Simulation summary

## wurtzite AlN in P63mc, Si on Al's site next to Zr on Al's site, charge +1, spin 1/2, about C1 symmetry, nucleus: Al with 4 N at 1.87 to 1.92 Å, 2.99 Å from the atom with the most spin
PBEsol on HSE06 geometries results
²⁷Al quadrupolar coupling constant: -3.86 MHz
spin-up minus spin-down electron count in the atom's Voronoi cell: 0.016 electrons

## corundum (Al2O3), yttrium–lanthanum complex (Y_{Al}–La_{Al}), charge -1, spin 1/2, about C1 symmetry, nucleus: Al with 6 O at 1.80 to 1.99 Å, 4.72 Å from the atom with the most spin
r²SCAN on HSE06 geometries results
²⁷Al quadrupolar coupling constant: -5.60 MHz
spin-up minus spin-down electron count in the atom's Voronoi cell: 0.009 electrons